Task: estimate the r2SCAN meta-GGA result for InAlP₂ (P-4m2) doped with germanium to 3.4×10²⁰ cm⁻³ (3.12% of the indium sites) (ordered alloy, neutral dopants in a periodic supercell, undoped r2SCAN lattice parameters, without SOC) (remark: not checked against measurements).
Answer: calculated majority-spin in-gap impurity band centroid above the valence band edge 1.60 eV, calculated lower edge of the spin-up (majority) impurity band in the bandgap relative to EV 1.33 eV, calculated upper edge of the majority-spin impurity band in the gap, measured from the valence band maximum 1.71 eV, occupation of the spin-up (majority) impurity band in the bandgap 85 %, Ge contribution to the majority-spin impurity band in the band gap 27 % and fraction of the majority-spin in-gap impurity band localized on the nearest neighbors of Ge 41 %

Q: What does r2SCAN meta-GGA give for α-Ga₂O₃ (R-3c) with W at 6.25% of the Ga positions and a dopant density of 2.6 × 10²¹ /cm³ (non-SOC calculation, ordered array of neutral impurities, host at its undoped r2SCAN lattice constants) (remark: not checked against measurements)?
A: The calculated majority-spin in-gap impurity band centroid above the valence band edge is 3.61 eV, the calculated lower edge of the spin-up (majority) impurity band in the bandgap relative to EV is 3.54 eV, the calculated upper edge of the majority-spin impurity band in the gap, measured from the valence band maximum is 3.73 eV, the occupation of the spin-up (majority) impurity band in the bandgap is 100 %, the W contribution to the majority-spin impurity band in the band gap is 78 % and the fraction of the majority-spin in-gap impurity band localized on the nearest neighbors of W is 12 %.

Q: What does r2SCAN meta-GGA give for heavily germanium-doped InAlP₂ (P-4m2) with 12.5% aluminum-site substitution (1.4×10²¹ cm⁻³) (ordered alloy, neutral dopants in a periodic supercell, undoped r2SCAN lattice parameters, without SOC) (remark: not checked against measurements)?
A: The calculated majority-spin in-gap impurity band centroid above the valence band edge is 1.57 eV, the calculated lower edge of the spin-up (majority) impurity band in the bandgap relative to EV is 1.25 eV, the calculated upper edge of the majority-spin impurity band in the gap, measured from the valence band maximum is 1.69 eV, the occupation of the spin-up (majority) impurity band in the bandgap is 95 %, the Ge contribution to the majority-spin impurity band in the band gap is 28 % and the fraction of the majority-spin in-gap impurity band localized on the nearest neighbors of Ge is 43 %.

Task: estimate the HSE06 on r2SCAN geometries result for bulk AlSb (F-43m) in which Si substitutes for 6.25% of the Al (N_Si = 1.1×10²¹ cm⁻³) (periodic dopant array, charge state q = 0, cell fixed to the undoped r2SCAN+rVV10 lattice, no SOC) (remark: not checked against measurements; its carriers are neither clearly free nor bound).
Answer: calculated majority-spin in-gap impurity band centroid above the valence band edge 1.57 eV, calculated lower edge of the spin-up (majority) impurity band in the bandgap relative to EV 1.14 eV, calculated upper edge of the majority-spin impurity band in the gap, measured from the valence band maximum 1.72 eV, occupation of the spin-up (majority) impurity band in the bandgap 64 %, Si contribution to the majority-spin impurity band in the band gap 16 % and fraction of the majority-spin in-gap impurity band localized on the nearest neighbors of Si 38 %

Task: estimate the TASK on r2SCAN geometries result for Si (Fd-3m) with Cd on 1.56% of the Si sites (7.7×10²⁰ cm⁻³) (periodic array of neutral dopants, at the undoped r2SCAN lattice, no spin-orbit coupling) (remark: not checked against measurements; its carriers are neither clearly free nor bound; the valence band edge is ill-defined).
Answer: calculated majority-spin in-gap impurity band centroid above the valence band edge 0.10 eV, calculated lower edge of the spin-up (majority) impurity band in the bandgap relative to EV -0.09 eV, calculated upper edge of the majority-spin impurity band in the gap, measured from the valence band maximum 0.34 eV, occupation of the spin-up (majority) impurity band in the bandgap 75 %, Cd contribution to the majority-spin impurity band in the band gap 15 % and fraction of the majority-spin in-gap impurity band localized on the nearest neighbors of Cd 24 %

Task: estimate the HSE06 on r2SCAN geometries result for the F-43m AlSb host with silicon incorporated at 3.12% of the aluminum lattice positions (5.4×10²⁰ cm⁻³) (periodic dopant array, charge state q = 0, cell fixed to the undoped r2SCAN+rVV10 lattice, no SOC) (remark: not checked against measurements).
Answer: calculated majority-spin in-gap impurity band centroid above the valence band edge 1.45 eV, calculated lower edge of the spin-up (majority) impurity band in the bandgap relative to EV 1.09 eV, calculated upper edge of the majority-spin impurity band in the gap, measured from the valence band maximum 1.54 eV, occupation of the spin-up (majority) impurity band in the bandgap 100 %, Si contribution to the majority-spin impurity band in the band gap 19 % and fraction of the majority-spin in-gap impurity band localized on the nearest neighbors of Si 43 %

Task: estimate the TASK on r2SCAN geometries result for silicon-doped P6₃mc AlN with 1.39% substitution on the aluminum sublattice (6.7×10²⁰ dopant atoms/cm³) (neutral dopant array, unrelaxed cell (undoped r2SCAN lattice), site symmetry m, SOC off) (remark: not checked against measurements; another form is close in energy, and other methods may prefer it).
Answer: calculated majority-spin in-gap impurity band centroid above the valence band edge 4.59 eV, calculated lower edge of the spin-up (majority) impurity band in the bandgap relative to EV 4.52 eV, calculated upper edge of the majority-spin impurity band in the gap, measured from the valence band maximum 4.62 eV, occupation of the spin-up (majority) impurity band in the bandgap 100 %, Si contribution to the majority-spin impurity band in the band gap 20 % and fraction of the majority-spin in-gap impurity band localized on the nearest neighbors of Si 32 %

Task: estimate the r2SCAN meta-GGA result for the F-43m SiGe host with magnesium incorporated at 1.56% of the silicon lattice positions (3.7×10²⁰ cm⁻³) (ordered alloy, neutral dopants in a periodic supercell, undoped r2SCAN lattice parameters, without SOC) (remark: not checked against measurements; its carriers are neither clearly free nor bound; the valence band edge is ill-defined).
Answer: calculated majority-spin in-gap impurity band centroid above the valence band edge 0.06 eV, calculated lower edge of the spin-up (majority) impurity band in the bandgap relative to EV -0.03 eV, calculated upper edge of the majority-spin impurity band in the gap, measured from the valence band maximum 0.20 eV, occupation of the spin-up (majority) impurity band in the bandgap 38 %, Mg contribution to the majority-spin impurity band in the band gap 3 % and fraction of the majority-spin in-gap impurity band localized on the nearest neighbors of Mg 28 %

Q: What does r2SCAN meta-GGA give for bulk ZnTe (F-43m) in which In substitutes for 6.25% of the Zn (N_In = 1.1×10²¹ cm⁻³) (periodic dopant array, charge state q = 0, cell fixed to the undoped r2SCAN+rVV10 lattice, no SOC) (remark: not checked against measurements; its carriers are neither clearly free nor bound)?
A: The calculated majority-spin in-gap impurity band centroid above the valence band edge is 1.75 eV, the calculated lower edge of the spin-up (majority) impurity band in the bandgap relative to EV is 1.41 eV, the calculated upper edge of the majority-spin impurity band in the gap, measured from the valence band maximum is 1.84 eV, the occupation of the spin-up (majority) impurity band in the bandgap is 95 %, the In contribution to the majority-spin impurity band in the band gap is 35 % and the fraction of the majority-spin in-gap impurity band localized on the nearest neighbors of In is 47 %.

Task: estimate the TASK on r2SCAN+rVV10 geometries result for heavily Ge-doped γ-InSe (R3m), [Ge] = 3.4×10²⁰ cm⁻³ (2% of In sites) (bulk van der Waals crystal, ordered neutral dopants on the site next to 3 Se and 1 In in the layer's upper half along z, lattice fixed at undoped-host r2SCAN+rVV10 values, 3m site, without spin-orbit coupling) (remark: not checked against measurements; another form is close in energy, and other methods may prefer it).
Answer: calculated majority-spin in-gap impurity band centroid above the valence band edge 1.05 eV, calculated lower edge of the spin-up (majority) impurity band in the bandgap relative to EV 0.94 eV, calculated upper edge of the majority-spin impurity band in the gap, measured from the valence band maximum 1.07 eV, occupation of the spin-up (majority) impurity band in the bandgap 100 %, Ge contribution to the majority-spin impurity band in the band gap 23 % and fraction of the majority-spin in-gap impurity band localized on the nearest neighbors of Ge 48 %